Formula  Space group  Case  Theory  Remark  Equilibrium activation energy of diffusion by W vacancies, from its most stable site (W-rich) [eV]  Equilibrium activation energy of diffusion by W vacancies, from its most stable site (C-rich) [eV]
WC  No. 187  iron impurity atoms dissolved, chemical potentials bounded by the elemental phases or spontaneous vacancy formation, competing compounds not considered  r²SCAN  this method missed its lab check  9.79  9.32